| crystal | case | method | remark | result |
|---|---|---|---|---|
| O vacancy in amorphous In–Ga–Zn–O with a cation ratio In:Ga:Zn of 5:1:3 | O site with 2 In + 2 Zn neighbours, averaged over 7 sites | HSE06 | a learned potential made the glass; not checked against measurements | lowest single-hop barrier (charge +2, the vacancy moves) 0.67 eV |
| Fe(CO)(NO)<sub>2</sub>⁻ + CO channel of dissociative attachment to Fe(CO)<sub>2</sub>(NO)<sub>2</sub> in the gas phase | - | r²SCAN-D4//ωB97X-D3(BJ) | not checked against measurements | thermochemical threshold energy at 0 K -0.01 eV |
| bare Mo(110) versus amorphous SiO2 with 4.1 OH per nm² | initial uptake of tricarbonyl(trimethylenemethane)ruthenium after the inhibitor pyridine (100 Pa; a full layer wherever it stays), precursor at 10 Pa | transition-state theory on rev-vdW-DF2//r²SCAN+rVV10 (no better than guessing on published processes) | this method missed its lab check on sticking probabilities; first steps on ideal surfaces, not a film's selectivity; one patch of a glass that a learned potential made; the reference surface relaxed to a lower form; the slab has a lower form; this approach missed its lab check on selectivity; uptake on Mo(110) may be too high | log10 of the uptake rate on Mo(110) over that on SiO2 (150 °C) -20.5 |
| a free-standing (101) film of 5 cation layers cut from tetragonal (P42/nmc) HfO2 | indexed on a 3.6 × 3.6 × 5.2 Å cell, at -3% biaxial strain, bare | one-shot HSE06 on r²SCAN+rVV10 orbitals and geometries | not checked against measurements; the k-mesh can miss a band edge | ionisation energy (mean of both faces) 8.24 eV; electron affinity (mean of both faces) 2.16 eV; calculated band gap (counting any surface states) 6.08 eV |